Calculated properties

When Ti$_2$Si (space group I4/mcm) (on the lattice of Ti2Ge) is calculated with HSE06, the elastic stiffness constant C$_{33}$ is 269.1 GPa, the elastic stiffness constant C$_{44}$ is 92.70 GPa, the ν (Hill average) is 0.213, the polycrystalline P-wave velocity is 7.688 km/s, the polycrystalline transverse sound velocity is 4.644 km/s and the elastic-constant Debye temperature T$_D$ is 607.0 K.